r2SCAN meta-GGA gives shandite-type Ni3Sn2S2 (R-3m) a total magnetic moment per atom of 0.0 Bohr magnetons per atom.

HSE06 hybrid DFT gives LiSbSe2 (C2/c) a calculated smallest valence-to-conduction band separation at the same k-point of 0.40 eV, a ρ of 4.93 g/cm^3 and a decomposition energy ΔEd (compound minus competing phases) of 3 meV/atom.

HSE06 hybrid DFT gives Cd3Se4Zn (P-43m) a calculated smallest valence-to-conduction band separation at the same k-point of 1.70 eV.

r²SCAN+rVV10 with independent particles and HSE06's gap, at long wavelengths gives CaKS4Ta (Pnma) a zero-frequency birefringence at the independent-particle level of 0.105 and a zero-frequency IPA refractive index n(0) of 2.05.

PBEsol with the coupling to phonons predicts that AuRa (Fm-3m) has a γ of 3.16 mJ/(mol K²).

HSE06 hybrid DFT gives Cd5Cs4Cu3Sb15 (R3) a calculated bandgap of 1.0 eV.

phonons alone in PBEsol, at 300 K gives GeSbTi (P4/nmm) a 300 K mean free path of conduction electrons of 8.7 nm.

HSE06 hybrid DFT predicts that Na2CeO3 (C2/m) has a calculated bandgap of 4.3 eV.

r2SCAN meta-GGA predicts that H6Mg2Ru (P-3) has a formation enthalpy of -0.3 eV atom⁻¹.

r2SCAN meta-GGA predicts that TaNb2O3 (P4/mmm) has a formation enthalpy of -2.2 eV atom⁻¹.

HSE06 hybrid DFT predicts that Ra2PbO4 (I4/mmm) has a formation enthalpy of -1.9 eV atom⁻¹.

r2SCAN meta-GGA predicts that MoO12Rb6W2 (C2/m) has a high-frequency relative permittivity of 2.56, a lowest zone-centre optical mode frequency of 39 cm⁻¹ and a maximum phonon frequency ω_max at Γ (with NAC) of 937 cm⁻¹.